Simulation summary

Formula; Case; Theory; Remark; A_iso(¹¹⁵In) [MHz]; Weakest principal hyperfine coupling to the indium-115 nucleus [MHz]; ¹¹⁵In hyperfine interaction along the principal axis of second-strongest coupling [MHz]; ¹¹⁵In hyperfine coupling tensor principal component (largest in magnitude) [MHz]
a-InGaZnO4 obtained at a quenching rate of 270 K ps⁻¹; "In atom (neighbours O at 2.06, 2.12, 2.15 and 2.16 Å; nearest metal Zn at 2.82 Å; 2.1 Å from the defect) at an O vacancy with one H 3.0 Å away (charge 0; as H on metal; the missing O was bonded to 1 In, 1 Ga and 1 Zn; the metals nearest to the vacant site are Zn at 1.7 Å, In at 2.1 Å, Ga at 2.5 Å, Zn at 3.2 Å and Zn at 3.5 Å)"; HSE06 on r2SCAN geometries; "not checked against measurements; a learned potential made the glass; this method's Ga and In couplings were 30 to 70% too small in two measured radicals; the isotropic part lacks core polarization; this form is never the stable one in HSE06"; 1191; 1120; 1132; 1321